- Sr4SnN4 in P-1, (110) surface: DFT-r2SCAN (remark: perhaps lowered by a distortion) surface energy per unit area 0.8 J m⁻²
- AuIrNb₆ in Pm-3, (100) slab: DFT-r2SCAN surface energy per unit area 2.5 J m⁻²
- Nd3NSe3 in Pnma, (001) surface: r2SCAN+rVV10 surface energy per unit area 0.6 J m⁻²
- Cu2HgSiTe2Se2 in P1, (011) surface: DFT-r2SCAN surface energy per unit area 0.3 J m⁻²
- Zr3CdO in Cmcm, (021) surface: DFT-r2SCAN surface energy per unit area 1.6 J m⁻²
- Cu3AsTe4 in I-42m, (110) surface: r2SCAN+rVV10 surface energy per unit area 0.5 J m⁻²
- BeHg₂Te₃ in Cc, (33-1) slab: r2SCAN+rVV10 surface energy per unit area 0.3 J m⁻²
- Cd₁₁VC₁₂N₂₄ in C2/m, (101) slab: DFT-r2SCAN surface energy per unit area 0.4 J m⁻²
- SnLa₂Te in R-3m, (10-17) slab: r2SCAN+rVV10 surface energy per unit area 0.8 J m⁻²
- SnY₃Te₂ in C2/c, (10-1) slab: DFT-r2SCAN surface energy per unit area 0.5 J m⁻²
- neodymium hexaboride in Pm-3m, (211) slab: DFT-r2SCAN surface energy per unit area 2.0 J m⁻²
- cubic barium tin oxide in Pm-3m, (100) slab: DFT-r2SCAN surface energy per unit area 1.2 J m⁻²
- CuZr4S8 in F-43m, (100) surface: DFT-r2SCAN surface energy per unit area 0.5 J m⁻²
- CoZr₂Sc in Pnma, (221) slab, spin polarization neglected: DFT-r2SCAN surface energy per unit area 1.7 J m⁻²
- Nb₈ScCo₇Sr₁₆O₄₈ in Fm-3m, (110) slab, spin polarization neglected: r2SCAN+U surface energy per unit area 1.8 J m⁻²
- Bi₄Hg₃Sb₂ in P-1, (001) slab: r2SCAN+rVV10 surface energy per unit area 0.4 J m⁻²
- Ni₄YGe₂ in P4₂/mnm, (110) slab, spin polarization neglected: DFT-r2SCAN surface energy per unit area 1.8 J m⁻²
- Sc2SnS in R-3m, (10-14) surface: r2SCAN+rVV10 surface energy per unit area 0.7 J m⁻²
- Fe3Pd8 in Cmmm, (001) surface: DFT-r2SCAN surface energy per unit area 1.9 J m⁻²
- silver vanadium phosphorus oxide in C2/m, (201) slab: DFT-r2SCAN surface energy per unit area 0.3 J m⁻²
- InFe₃Ge₂ in P6/mmm, (0001) slab: DFT-r2SCAN surface energy per unit area 1.4 J m⁻²
- CaMoO3 in Pnma, (210) surface: r2SCAN+U+rVV10 surface energy per unit area 1.7 J m⁻²
- Cr4Re in I4/m, (301) surface: DFT-r2SCAN surface energy per unit area 3.1 J m⁻²
- Al₄ZnNi₂La in Immm, (121) slab, spin polarization neglected: DFT-r2SCAN surface energy per unit area 1.5 J m⁻²